optB86b-vdW gives NiCrSb₂ in P6₃/mmc, hexagonal (remark: not the ground state) a density of states within about 0.2 eV of the Fermi level of 0.722 states/eV per atom, a spin polarisation near the Fermi level of 1.38 % and a largest spin moment on one atom of 3.199 μB.

DFT (r2SCAN) gives Hf₃Ni₂Si₃Ge in Cm, monoclinic a volume of 15 Å³ per atom.

DFT (r2SCAN) gives K₂PbCl₄ in C2/m, monoclinic (under biaxial strain of +1.6% in the (001) plane) a computed band gap of 3.8 eV.

DFT (LDA) predicts that GaBiS₂ in R3̄m, rhombohedral (remark: without LO-TO splitting) has a highest zone-center phonon of 216 cm⁻¹.

hybrid DFT (HSE06) predicts that AgZn₅ in Cmmm, orthorhombic has a volume of 15 Å³ per atom.

LAK gives RuCo₃Si₈ in Cmmm, orthorhombic (remark: doubtful: it includes the strain energy of another functional's geometry) a formation energy of -0.2 eV per atom.

SevenNet-0 (machine-learned potential) predicts that La2MnRu3As4 in P-4m2 has a formation energy of -0.7 eV per atom.

DFT (r2SCAN) gives PtPd₃Ni₄ in I4/mmm, tetragonal (under biaxial strain of -1.5% in the (001) plane) a magnetic moment of 0.6 μB per atom.

DFT (r2SCAN) gives RuRhNi₂Cu₈ in I4/mmm, tetragonal an elastic Debye temperature of 366.5 K.

SevenNet-0 (machine-learned potential) gives CdIrF6 in R-3 a lowest optical phonon at the zone centre (negative if imaginary) of 98.14 cm⁻¹.

DFT-PBEsol gives ordered GeTe₀.₅S₁.₅ in C2, monoclinic (ε_[010] = +1%, uniaxial) a computed band gap of 1.3 eV.

rev-vdW-DF2+SOC predicts that TaFe₂ in Fd3̄m, cubic has a magnetic moment of 0.9 μB per atom.

MACE-MPA-0 (machine-learned potential) predicts that YTeS in Cm, monoclinic has a lowest optical phonon at the zone centre (negative if imaginary) of 60.41 cm⁻¹.

DFT (r2SCAN) gives VCuCd₂ in P4/mmm, tetragonal a reflectance at 589 nm of 64.22 %, a refractive index at 589 nm of 5.362, an extinction coefficient at 589 nm of 4.412, a refractive index at 193 nm of 0.903 and an extinction coefficient at 193 nm of 1.919.

MACE-MPA-0 (machine-learned potential) gives ZnCuHf₂O₆ in R3, rhombohedral (remark: without LO-TO splitting) a highest zone-center phonon of 610 cm⁻¹.

DFT (r2SCAN) gives CoNi₃ in I4/mmm, tetragonal a volume of 11 Å³ per atom.

DFT (r2SCAN) predicts that GdFeO3-type BiNiO₃ (remark: doubtful: a missing or small moment may come from starting with too little spin, or none) has a volume of 11 Å³ per atom.

EV93 gives C₆H₁₀Se₆ in C2, monoclinic (at 6 GPa) a computed smallest direct gap of 0.972 eV.

DFT-PBEsol predicts that FeB in Pnma, orthorhombic (NM calculation) has a density of states within about 0.2 eV of the Fermi level of 1.306 states/eV per atom and an energy relative to the ferromagnetic start of 92.03 meV per Fe atom.

DFT (r2SCAN) predicts that V₅Se₂S₂ in C2/m, monoclinic (ε_biax = +3.6% in the (001) plane, all other strains zero) has a computed band gap of 0.0 eV.

OFR2 predicts that HgSnBi₂ in Pmmn, orthorhombic (remark: doubtful: it includes the strain energy of another functional's geometry) has a formation energy of 0.1 eV per atom.

r2SCAN+rVV10 predicts that Ti₃Co₂Al₃ in P6̄2m, hexagonal has a volume of 14 Å³ per atom.

MACE-MPA-0 (machine-learned potential) gives Cd₇S₅Se₂ in C2/m, monoclinic a formation energy of -0.5 eV per atom.

DFT (r2SCAN) predicts that HfCrAl₆ in P4/mmm, tetragonal (remark: doubtful) has a bulk modulus of 108 GPa.